Computed values

Calculations on the cleavage of the Ge–H bond in the GeH(SiH3)F–H cluster model of SiGe by OH⁻ in aqueous solution (plus 3 explicit H2O, etchant conc. 1 M, proceeding associatively) with r2SCAN-D4/SMD//B3LYP-D4 (remark: this method missed its lab check) yield a Gibbs energy of the reactant complex relative to the separated reactants (25 °C) of 29.2 kJ/mol, a Gibbs energy of the first intermediate relative to the separated reactants (adduct, 25 °C) of -8.3 kJ/mol, a Gibbs energy of the second intermediate relative to the separated reactants (with the bond broken and a new group on the center, 25 °C) of 78.6 kJ/mol and a Gibbs energy of the product complex relative to the separated reactants (25 °C) of -26.3 kJ/mol.
With ωB97M-V/C-PCM//B3LYP-D4, we obtain for the cleavage of the Si–O bond by HCl in water for the Si(OSiH3)(OH)2-OSiH3 cluster model of SiO2 (reactants plus 3 explicit H2O, preformed etchant complex conc. 1 M, associative mechanism) (remark: this method missed its lab check) a Gibbs energy of the reactant complex relative to the separated reactants (25 °C) of 16.8 kJ/mol, a Gibbs energy of the intermediate relative to the separated reactants (adduct, 25 °C) of 81.2 kJ/mol, a Gibbs energy of the second transition state relative to the separated reactants (Si-O breaks, 25 °C) of 84.1 kJ/mol and a Gibbs energy of the product complex relative to the separated reactants (25 °C) of 59.7 kJ/mol.
With PBE0-D3(BJ)/SMD//B3LYP-D4, we obtain for the aqueous cleavage of the Si-P bond of SiH2(OH)-PH2 (a cluster model of phosphorus-doped silicon) by HF2⁻ (3 further explicit waters, etchant at 1 mol/L, associative path) (remark: this method missed its lab check) a Gibbs energy of the reactant complex relative to the separated reactants (25 °C) of 17.4 kJ/mol, a Gibbs energy of the intermediate relative to the separated reactants (adduct, 25 °C) of 33.2 kJ/mol, a Gibbs energy of the second transition state relative to the separated reactants (Si-P breaks and H transfer, 25 °C) of 35.7 kJ/mol and a Gibbs energy of the product complex relative to the separated reactants (25 °C) of -60.0 kJ/mol.
Calculations on the aqueous Si–H cleavage reaction between NH3 and Si(OSiH3)3-H (a molecular model of the native oxide layer on Si) (plus 3 explicit H2O, etchant conc. 1 M, proceeding associatively) with PBE0-D3(BJ)/SMD//B3LYP-D4 (remark: this method missed its lab check) yield a Gibbs energy of the reactant complex relative to the separated reactants (25 °C) of 37.6 kJ/mol, a Gibbs energy of the first transition state relative to the separated reactants (Si-N forms and Si-O forms, 25 °C) of 95.1 kJ/mol, a Gibbs energy of the intermediate relative to the separated reactants (adduct, 25 °C) of 75.3 kJ/mol, a Gibbs energy of the second transition state relative to the separated reactants (Si-H breaks and 3 H transfers, 25 °C) of 127.8 kJ/mol and a Gibbs energy of the product complex relative to the separated reactants (25 °C) of -27.3 kJ/mol.
Calculations on the aqueous cleavage of the Si-O bond of SiH2(SiH3)-OH (a cluster model of silicon) by HF2⁻ (plus 3 explicit H2O, etchant conc. 1 M, proceeding associatively) with PBE0-D3(BJ)/SMD//B3LYP-D4 (remark: this method missed its lab check) yield a Gibbs energy of the reactant complex relative to the separated reactants (25 °C) of 17.3 kJ/mol, a Gibbs energy of the first transition state relative to the separated reactants (Si-F forms, 25 °C) of 58.0 kJ/mol, a Gibbs energy of the intermediate relative to the separated reactants (adduct, 25 °C) of 33.4 kJ/mol, a Gibbs energy of the second transition state relative to the separated reactants (Si-O breaks and 2 H transfers, 25 °C) of 41.7 kJ/mol and a Gibbs energy of the product complex relative to the separated reactants (25 °C) of 1.1 kJ/mol.
With ωB97M-V/C-PCM//B3LYP-D4, we obtain for the aqueous cleavage of the In-O bond of In(OH)2(H2O)-OSn(OH)3 (a cluster model of an oxide of In, Ga, Zn or Sn, such as IGZO or ITO) by H3PO4 (1 M etchant, 3 more waters treated explicitly, bond from the metal to the incoming group forms first) (remark: this method missed its lab check; includes the metal's uptake of water; the metal may hold too few waters; forms with a further bridge, which can be much lower, were left out) a Gibbs energy of the reactant complex relative to the separated reactants (25 °C) of -68.8 kJ/mol, a Gibbs energy of the intermediate relative to the separated reactants (with the bond whole and a new group other than water on the metal, 25 °C) of -125.4 kJ/mol, a Gibbs energy of the second transition state relative to the separated reactants (In-O breaks, 25 °C) of -95.6 kJ/mol and a Gibbs energy of the product complex relative to the separated reactants (25 °C) of -86.0 kJ/mol.
Calculations on the aqueous oxidation of the Si-H bond of Si(OSiH3)3-H (a cluster model of silicon's native oxide) by HOCl (3 additional explicit water molecules, 1 M etchant, stepwise oxidation) with ωB97M-V/SMD//B3LYP-D4 (remark: this method missed its lab check) yield a Gibbs energy of the reactant complex relative to the separated reactants (25 °C) of 33.5 kJ/mol, a Gibbs energy of the intermediate relative to the separated reactants (adduct, 25 °C) of 76.5 kJ/mol, a Gibbs energy of the second transition state relative to the separated reactants (H-O forms, Si-H breaks and O-Cl breaks, 25 °C) of 123.8 kJ/mol and a Gibbs energy of the product complex relative to the separated reactants (25 °C) of -356.4 kJ/mol.
With DLPNO-CCSD(T)/CBS//B3LYP-D4 plus ωB97M-V/SMD solvation, we obtain for the Si-N cleavage reaction in silicon nitride wet etching by aqueous HF2⁻ (model cluster Si(OH)3-NHSiH3) (plus 3 explicit H2O, etchant conc. 1 M, proceeding associatively) (remark: this method missed its lab check) a Gibbs energy of the reactant complex relative to the separated reactants (25 °C) of 12.6 kJ/mol, a Gibbs energy of the first transition state relative to the separated reactants (Si-F forms and H transfer, 25 °C) of 55.0 kJ/mol, a Gibbs energy of the first intermediate relative to the separated reactants (adduct, 25 °C) of 31.4 kJ/mol, a Gibbs energy of the second transition state relative to the separated reactants (2 H transfers, 25 °C) of 64.3 kJ/mol, a Gibbs energy of the second intermediate relative to the separated reactants (adduct, 25 °C) of -2.6 kJ/mol and a Gibbs energy of the third transition state relative to the separated reactants (Si-N breaks, 25 °C) of 6.0 kJ/mol.
With PBE0-D3(BJ)/SMD//B3LYP-D4, we obtain for the H3PO4-assisted aqueous reaction of H2O with the ring cluster Si(NH2)2NH(SiH2NH) (a model of silicon nitride) that breaks the Si–N bond of Si(NH2)2-NH (plus 3 explicit H2O, etchant conc. 1 M, proceeding associatively) (remark: this method missed its lab check) a Gibbs energy of the reactant complex relative to the separated reactants (25 °C) of -7.3 kJ/mol, a Gibbs energy of the first transition state relative to the separated reactants (Si-O forms, 25 °C) of 7.5 kJ/mol, a Gibbs energy of the first intermediate relative to the separated reactants (adduct, 25 °C) of -39.7 kJ/mol, a Gibbs energy of the second transition state relative to the separated reactants (2 H transfers, 25 °C) of -41.9 kJ/mol, a Gibbs energy of the second intermediate relative to the separated reactants (adduct, 25 °C) of -90.2 kJ/mol and a Gibbs energy of the third transition state relative to the separated reactants (2 H transfers, 25 °C) of -68.6 kJ/mol.
With LC-ωPBE-D3(BJ)/SMD//B3LYP-D4, we obtain for silicon nitride Si-N scission by OH⁻ with N(CH3)4⁺ (aqueous, cluster model SiF3-N(SiH3)2) (reactants plus 3 explicit H2O, preformed etchant complex conc. 1 M, associative mechanism) (remark: this method missed its lab check) a Gibbs energy of the reactant complex relative to the separated reactants (25 °C) of 23.9 kJ/mol, a Gibbs energy of the intermediate relative to the separated reactants (adduct, 25 °C) of -84.4 kJ/mol, a Gibbs energy of the second transition state relative to the separated reactants (Si-N breaks and 2 H transfers, 25 °C) of -1.4 kJ/mol and a Gibbs energy of the product complex relative to the separated reactants (25 °C) of -103.7 kJ/mol.
With r2SCAN-D4/SMD//B3LYP-D4, we obtain for the aqueous cleavage of the Si-N bond of Si(NH2)2(OH)-NHSiH3 (a cluster model of silicon nitride) by HF2⁻ with NH4⁺ (3 further explicit waters, etchant at 1 mol/L, its parts already together, associative path) (remark: this method missed its lab check) a Gibbs energy of the reactant complex relative to the separated reactants (25 °C) of -7.1 kJ/mol, a Gibbs energy of the first transition state relative to the separated reactants (Si-F forms, 25 °C) of 15.5 kJ/mol, a Gibbs energy of the first intermediate relative to the separated reactants (adduct, 25 °C) of -40.1 kJ/mol, a Gibbs energy of the second transition state relative to the separated reactants (H transfer, 25 °C) of -33.3 kJ/mol, a Gibbs energy of the second intermediate relative to the separated reactants (adduct, 25 °C) of -29.1 kJ/mol and a Gibbs energy of the third transition state relative to the separated reactants (Si-F forms, 25 °C) of 2.6 kJ/mol.
Calculations on aqueous-phase Si–N bond scission by F⁻/NH4⁺ in the SiN_x model cluster Si(OH)3-NHSiH3 (reactants plus 3 explicit H2O, preformed etchant complex conc. 1 M, associative mechanism) with ωB97M-V/SMD//B3LYP-D4 (remark: this method missed its lab check) yield a Gibbs energy of the reactant complex relative to the separated reactants (25 °C) of 7.0 kJ/mol, a Gibbs energy of the first transition state relative to the separated reactants (Si-F forms, 25 °C) of 34.9 kJ/mol, a Gibbs energy of the first intermediate relative to the separated reactants (adduct, 25 °C) of 24.6 kJ/mol, a Gibbs energy of the second transition state relative to the separated reactants (H transfer, 25 °C) of 38.5 kJ/mol, a Gibbs energy of the second intermediate relative to the separated reactants (adduct, 25 °C) of 15.4 kJ/mol and a Gibbs energy of the product complex relative to the separated reactants (25 °C) of -4.4 kJ/mol.
Calculations on the aqueous cleavage of the Si-N bond of Si(OH)3-NH2 (a cluster model of silicon nitride) by acid hydrolysis with H3O⁺ (2 further explicit waters, etchant at 1 mol/L, associative path) with r2SCAN-D4/SMD//B3LYP-D4 (remark: this method missed its lab check) yield a Gibbs energy of the reactant complex relative to the separated reactants (25 °C) of -23.8 kJ/mol, a Gibbs energy of the first transition state relative to the separated reactants (Si-O forms, 25 °C) of -14.8 kJ/mol, a Gibbs energy of the intermediate relative to the separated reactants (adduct, 25 °C) of -27.4 kJ/mol, a Gibbs energy of the second transition state relative to the separated reactants (Si-N breaks and 4 H transfers, 25 °C) of -0.7 kJ/mol and a Gibbs energy of the product complex relative to the separated reactants (25 °C) of -86.5 kJ/mol.
With ωB97M-V/SMD//B3LYP-D4, we obtain for HF2⁻-induced splitting of Si(OH)3-NHSi(CH3)3 (SiCN model cluster) at its Si–N bond under aqueous conditions (plus 3 explicit H2O, etchant conc. 1 M, proceeding associatively) (remark: this method missed its lab check) a Gibbs energy of the reactant complex relative to the separated reactants (25 °C) of 19.5 kJ/mol, a Gibbs energy of the first transition state relative to the separated reactants (Si-F forms, 25 °C) of 44.6 kJ/mol, a Gibbs energy of the intermediate relative to the separated reactants (adduct, 25 °C) of -6.5 kJ/mol, a Gibbs energy of the second transition state relative to the separated reactants (Si-N breaks, 25 °C) of 2.9 kJ/mol and a Gibbs energy of the product complex relative to the separated reactants (25 °C) of -25.1 kJ/mol.
With ωB97M-V/C-PCM//B3LYP-D4, we obtain for Si–N bond cleavage in the silicon oxynitride cluster model Si(NHSiH3)(OSiH3)(OH)-NHSiH3 by F⁻ in aqueous solution (plus 3 explicit H2O, etchant conc. 1 M, proceeding associatively) (remark: this method missed its lab check) a Gibbs energy of the reactant complex relative to the separated reactants (25 °C) of 20.4 kJ/mol, a Gibbs energy of the first transition state relative to the separated reactants (Si-F forms, 25 °C) of 42.9 kJ/mol, a Gibbs energy of the first intermediate relative to the separated reactants (adduct, 25 °C) of 16.2 kJ/mol, a Gibbs energy of the second transition state relative to the separated reactants (H transfer, 25 °C) of 63.1 kJ/mol, a Gibbs energy of the second intermediate relative to the separated reactants (adduct, 25 °C) of 57.2 kJ/mol and a Gibbs energy of the third transition state relative to the separated reactants (Si-N breaks and H transfer, 25 °C) of 57.7 kJ/mol.
Calculations on the aqueous cleavage of the B-N bond of B(NH2)(OH)-NHB(NH2)2 (a cluster model of boron nitride) by acid hydrolysis with H3O⁺ (plus 3 explicit H2O, etchant conc. 1 M, proceeding associatively) with r2SCAN-D4/SMD//B3LYP-D4 (remark: this method missed its lab check) yield a Gibbs energy of the reactant complex relative to the separated reactants (25 °C) of -10.5 kJ/mol, a Gibbs energy of the first transition state relative to the separated reactants (B-O forms, 25 °C) of 13.3 kJ/mol, a Gibbs energy of the first intermediate relative to the separated reactants (adduct, 25 °C) of -4.9 kJ/mol, a Gibbs energy of the second transition state relative to the separated reactants (2 H transfers, 25 °C) of -8.3 kJ/mol, a Gibbs energy of the second intermediate relative to the separated reactants (adduct, 25 °C) of -34.2 kJ/mol and a Gibbs energy of the third transition state relative to the separated reactants (3 H transfers, 25 °C) of -1.4 kJ/mol.